Formula & System & Method & Result \\
\hline
bare GaAs(110) & surface Ga atom (bonded to 3 As, and to N of the adsorbate; 0.2 Å below the adsorbate-free surface's top heavy atom) beside intact adsorbed Ta(NMe2)5, coverage 0.74 per nm² & r2SCAN on r2SCAN+rVV10 geometries & ground-state QTAIM charge of Ga 0.90 e; net Bader charge of the core-ionized gallium atom, core-hole charge included 0.88 e \\
GaN & Sc_{Ga}-Fᵢ associate, q = -1 & r2SCAN & net Bader charge of one gallium atom located 3.5 Å from the centre of the defect 1.61 e; net Bader charge of one nitrogen atom located 3.7 Å from the centre of the defect -1.63 e; net Bader charge of one gallium atom located 4.1 Å from the centre of the defect 1.60 e \\
beta-Ga₂O₃ & Ca_{Ga}-Si_{Ga} associate, defect charge 0, Ga sites with CN = 6 (host Ga–O 1.94–2.07 Å) and CN = 4 (host Ga–O 1.84–1.87 Å) & r2SCAN & net Bader charge of one gallium atom located 2.8 Å from the centre of the defect 1.99 e; net Bader charge of one oxygen atom located 2.9 Å from the centre of the defect -1.50 e; avg. Bader charge (2 O sites, 3.4 Å from defect center) -1.33 e; net Bader charge of one gallium atom located 3.6 Å from the centre of the defect 2.00 e; net Bader charge of one oxygen atom located 3.8 Å from the centre of the defect -1.32 e; net Bader charge of one gallium atom located 4.0 Å from the centre of the defect 1.91 e \\